| Crystal | Space group | System | Functional | Remark | Substitution energy [eV] |
|---|---|---|---|---|---|
| wurtzite-stannite CZGS | - | iridium on the zinc site (Ir_Zn), 1 in 4 | HSE06 | - | 3.25 |
| Pt9Zn2Sn | P4/mmm, no. 123 | nickel on the platinum site (Ni_Pt) (site 1 of 4), 1 in 18 | TM | doubtful: it includes the strain energy of another functional's geometry | 0.16 |